First-principles data

[r2SCAN] V2Mn (P-3m1): D(E) averaged from about 0.2 eV below to about 0.2 eV above EF = 0.693 states/eV per atom